DFT results

crystal; case; functional; remark; activation energy of the vacancy hop relative to that of Cu itself (difference in barriers minus vacancy binding) [eV]
Zn substituting for Cu in amorphous Cu50Ta50; site average; PBEsol on r2SCAN geometries; "the same calculation in r2SCAN missed its lab check; a learned potential made the glass; only 2 sites gave a value; sites were chosen for an easy hop of the host's atom"; -0.20